First-principles data

## W₃Au₅ [#229]
EAM (force field) results
remark: doubtful: the cell and its end members may not have kept one structure
mixing energy relative to W and Au in the Im3̄m structure: 514.4 meV/atom

## WAu₇ [#229]
PET-OMat-S (machine-learned potential) results
remark: doubtful: the cell and its end members may not have kept one structure
mixing energy relative to W and Au in the Im3̄m structure: 368.3 meV/atom

## W5Au3 [Im-3m]
PET-OMat-S (machine-learned potential) results
remark: doubtful: the cell and its end members may not have kept one structure
mixing energy relative to W and Au in the Im3̄m structure: 613.7 meV/atom

## W3Au [Fm-3m]
TPSS results
remark: doubtful: the cell and its end members may not have kept one structure
mixing energy relative to W and Au in the Im3̄m structure: 559.4 meV/atom